Co_Pd in orthorhombic TaPd₂ (Immm, no. 71) (1 of 18 replaced) was studied in r2SCAN meta-GGA, where its lattice constant a equals 2.900 Å, its lattice constant b equals 3.780 Å, its lattice constant c equals 8.439 Å, its mean distance from the doped site to its 12 nearest neighbours equals 2.761 Å and its change in volume per atom equals -0.753 %.
Within HSE06 hybrid DFT, a (100) slab of tetragonal Fr₂AsOF₅ (I4mm, no. 107) (6.4 Å thick film) is found to have an ionization potential of 6.82 eV.
A (112̄0) slab of rhombohedral SrNiAl₂ (R3̄m, no. 166) (8.3 Å thick film) was studied in r2SCAN meta-GGA, where its calculated band gap equals 0.00 eV.
Within DFT (PBEsol), the (11-20) surface of SrHOI (P63mc) (10.5 Å film) is found to have an ionization potential of 5.69 eV.
The (001) surface of TiNb2Ru6Al3 (Immm) (19.4 Å film) was studied in r2SCAN meta-GGA, where its work function equals 4.55 eV.
tetragonal SrVCoP₂ (I4̄m2, no. 119) was studied in DFT (PBEsol), where its elastic constant C13 equals 64.59 GPa, its elastic constant C33 equals 92.69 GPa, its elastic constant C44 equals 46.51 GPa, its largest spin moment on one atom equals 0.368 μB, its Poisson's ratio (Hill average) equals 0.324 and its longitudinal speed of sound in a polycrystal equals 5.056 km/s.
Re4CrSi3 (I4/mcm) was studied in MACE-MPA-0 (machine-learned potential), where its formation energy equals -0.23 eV/atom.
Ag substituting for Ru in TaMoRu3Pt3 (P-6m2) (1 in 9) was studied in DFT (PBEsol), where its substitution energy equals 1.04 eV.
Within HISS, Ir_Cu in orthorhombic CuC₂N₃ (Cmcm, no. 63) (x_Ir = 25%) (remark: doubtful) is found to have a net spin moment of the cell of 2 μB and a largest spin moment on one atom of 1.010 μB.
Within HSE06 hybrid DFT, Tl_Hg (site 1 of 3) in orthorhombic CdHg₆SeTe₆ (Imm2, no. 44) (1 of 12 replaced) (remark: doubtful: it includes the strain energy of another functional's geometry) is found to have a substitution energy of 0.63 eV.
Within PET-OMat-S (machine-learned potential), Nb_Zr in tetragonal Zr₂Pd₉Ge (P4/mmm, no. 123) (1 of 4 replaced) is found to have a substitution energy of 1.87 eV.
A neutral F interstitial in In2Ga2N3As (Cm) (32-atom cell, from the pure elements) was studied in r2SCAN meta-GGA (remark: doubtful), where its formation energy equals -3.36 eV.
Au_Mg in antifluorite Mg₂Ge (Fm3̄m, no. 225) (1 of 16 replaced) was studied in DFT (PBEsol) (remark: doubtful: the moment doesn't fit the electron count, so bands are partly filled on this k-mesh), where its net spin moment of the cell equals 0.757 μB and its largest spin moment on one atom equals 0.062 μB.
Within PET-MAD-S 1.6 (machine-learned potential), orthorhombic InPd₄Bi₃ (Imm2, no. 44) is found to have a formation energy of -0.34 eV/atom.
A (100) film of Cd2HgTe3 (about 14 Å thick ({11-20} on the underlying hexagonal axes), with S for the outermost Te) was studied in PBEsol+D3, where its ionization potential equals 5.52 eV.
Within M06-SX, cubic RbKHgTe (F4̄3m, no. 216) is found to have a calculated widest gap near the Fermi level of 2.491 eV and a calculated gap between filled and empty levels of 2.491 eV.
Si_Ga (site 2 of 3) in monoclinic In₃Ga₃PAs₅ (Cm, no. 8) (1 of 9 replaced) was studied in r2SCAN+SOC (remark: doubtful: it includes the strain energy of another functional's geometry), where its substitution energy equals 1.32 eV.
Hf_Zr in trigonal Zr₆C₂N (P3̄1m, no. 162) (1 of 18 replaced) was studied in PET-OMat-S (machine-learned potential), where its substitution energy equals -0.07 eV.
A (101̄1) slab of trigonal Mg₂YAs₂ (P3̄m1, no. 164) (13.1 Å thick film) was studied in HSEsol, where its density of states within about 0.2 eV of the Fermi level equals 0.282 states/eV per atom.
Within PET-OMAD-S (machine-learned potential), Va_Mg⁰ in tetragonal RbMg₄Bi₃ (P4/mmm, no. 123) (pure-element reservoirs, 32-atom supercell) is found to have a formation energy of 1.57 eV.
Gaᵢ⁰ in monoclinic InCrGaF₆ (C2, no. 5) (supercell size: 27 atoms) was studied in PBEsol+DMFT, where its largest lasting moment of a d shell in the paramagnet equals 3.934 μB and its largest instantaneous moment of a d shell equals 3.963 μB.
Within HSE06 hybrid DFT, Ga_Al in tetragonal Ti₂WAl (P4/mmm, no. 123) (1 of 8 replaced) is found to have a substitution energy of -0.18 eV.
Within r2SCAN meta-GGA, a (101̄0) slab of trigonal Pt₃Cu₂ (P3̄m1, no. 164) (7.0 Å thick film) is found to have a density of states within about 0.2 eV of the Fermi level of 0.924 states/eV per atom.
Within r2SCAN meta-GGA, Rb8K4AsP3 (Imm2) is found to have an energy of mixing from Rb2KAs and Rb2KP in the P63/mmc structure of 0.635 meV/atom.